Calculated properties

When TbCuB5O10 [Ibam] is calculated with r2SCAN+U (remark: 4f levels left out), the computed Eg is 2.65 eV.

When silver selenate [Fddd] is calculated with hybrid DFT (HSE06), the computed Eg is 2.19 eV.

We ran DFT (r2SCAN) on CsRbGa2H8 [R-3m] and found that its computed Eg is 5.00 eV.

We ran hybrid DFT (HSE06) on Rb2BaLaF8 [I-4m2] and found that its computed Eg is 0.23 eV.

When Na3Sr2TaS6 [C2/m] is calculated with DFT (r2SCAN), the computed Eg is 1.95 eV.

We ran hybrid DFT (HSE06) on CoSc2IrO8 [Cmmm] and found that its computed Eg is 0.30 eV.

When Au2CuGa [Amm2] is calculated with DFT (r2SCAN), the computed Eg is 0.00 eV.

When C6H12CaMnO12 [C2/c] is calculated with hybrid DFT (HSE06), the computed Eg is 4.49 eV.

When Ni5Pt7 [C2/m] is calculated with DFT (r2SCAN), the computed Eg is 0.00 eV.

We ran hybrid DFT (HSE06) on Fr2NpCl6 [Fm-3m] and found that its computed Eg is 3.66 eV.

We ran DFT (r2SCAN) on Y3Mg3Rh2Al [P-62m] and found that its computed Eg is 0.00 eV.

When LiSrCrF6 [P312] is calculated with hybrid DFT (HSE06), the computed Eg is 5.97 eV.